Computed values

[r2SCAN] orthorhombic Al₂Re₂O₉ (Cmc2₁): theoretical bandgap energy = 0.00 eV